First-principles data

| formula | symmetry | functional | remark | result |
|---|---|---|---|---|
| SrAg₂ZnIn | Imm2 | r²SCAN | - | lightness (L*) 90; color coordinate a* -1; b* value 5; metric chroma C*ab 6 |
| BiRhTe | P2₁3 | r²SCAN | - | bulk modulus B0 103 GPa |
| C₅H₈O₄ | C2/c | r2SCAN+rVV10 shifted to the HSE06 gap | - | refractive index (589 nm, 29° from c) 1.54; refractive index at 589 nm in a direction 18° from the a axis 1.62; index of refraction for b-polarized light (589 nm) 1.64 |
| UNi₂Ge₂ | I4/mmm | r²SCAN | - | 6d-projected local density of states at the Fermi level per eV per uranium atom 0.36; 5f-projected local density of states at the Fermi level per eV per uranium atom 0.94; 3d-projected local density of states at the Fermi level per eV per nickel atom 0.47; 4s-projected local density of states at the Fermi level per eV per germanium atom 0.028; 4p-projected local density of states at the Fermi level per eV per germanium atom 0.18 |
| Sr₃AuIn₃Ge₂ | P6̄2m | r²SCAN | - | volume 26 A^3/atom |
| Hf₃Zr₃AlSb₂ | P6̄2m | r²SCAN | - | bulk modulus B0 117 GPa |
| RbLiThTe₃ | Cmcm | r2SCAN+rVV10 shifted to the HSE06 gap | - | theoretical blueshift of the absorption onset from the bandgap 0.25 eV; threshold energy for direct absorption of 10 per micrometer 2.79 eV; α_dir(589 nm) 0.00 per μm; ideal solar cell efficiency η (thickness L = 0.5 μm, direct absorption) 11.3 % |
| Au₂InAl | R3̄m | r²SCAN | - | 5d-projected local density of states at the Fermi level per eV per gold atom 0.071; 5s-projected local density of states at the Fermi level per eV per indium atom 0.13; 5p-projected local density of states at the Fermi level per eV per indium atom 0.41; 3p-projected local density of states at the Fermi level per eV per aluminum atom 0.29 |
| Na₂LiZnBr₅ | Cmc2₁ | r2SCAN+rVV10 | - | energy above the convex hull 37 meV per atom; E_coh 2.93 eV atom⁻¹; theoretical density 3.78 g/cc |
| Ti₅GaSn₂ | I4/mcm | r²SCAN | metallic, and in good metals electrons carry most of the heat | K/μ 1.88; speed of sound (longitudinal) 5.54 km/s; transverse acoustic velocity 3.09 km/s; average speed of sound 3.44 km/s; Debye temperature θD 392 K; minimum lattice thermal conductivity κ_min 0.95 W/mK |
| W₂O₂Te₃Se₄Cl₈ | Cc | r2SCAN+U+rVV10 | - | bulk modulus B0 21 GPa |
| PdSiSe₃ | C2/m | r2SCAN+rVV10 | - | enthalpy of formation -0.5 eV atom⁻¹ |
| KMn(CO₃)F | P6̄c2 | r2SCAN+U | - | electron eff. mass (ab plane) 0.60 mₑ; me* along c 0.58 mₑ |
| Mn₃FeSe₆ | R3 | r²SCAN | - | total magnetic moment per atom 0.7 μB/atom |
| elpasolite Cs₂KBiF₆ | - | r²SCAN | - | mean atoms-in-molecules (AIM) basin volume for Cs 38.1 Å³; mean atoms-in-molecules (AIM) basin volume for K 18.1 Å³; mean atoms-in-molecules (AIM) basin volume for Bi 17.0 Å³; mean atoms-in-molecules (AIM) basin volume for F 18.2 Å³ |
| RbPb₂PuBr₈ | P2/m | r2SCAN+rVV10 | - | nearest-neighbour Pu–Br distance 2.86 Å; nearest-neighbour Pb–Br distance 2.95 Å; nearest-neighbour Rb–Br distance 3.29 Å |